MgH2 (Pa-3) by GGA-PBE -> calculated band-gap energy 2.64 eV
titanium disulfide (TiS<sub>2</sub>), two-dimensional crystal by GGA-PBEsol (remark: without LO-TO splitting) -> maximum zone-center phonon frequency (no LO-TO splitting) 387 cm^-1
WMo3N2 (Cm), -3% biaxial strain in the (001) plane by r²SCAN -> near-Fermi-level density of states (DOS, window half-width ≈ 0.4 eV) 0.521 states/eV per atom, average in-plane stress (tensile positive) -11.74 GPa
trigonal MoSSe (P-3m1, trigonal), -4.5% (0001) biaxial strain by GFN1-xTB (tight binding) (remark: doubtful: it relaxed to a cell whose proportions differ from the given one's by over 8%) -> average volume per atom 17.7 Å³/atom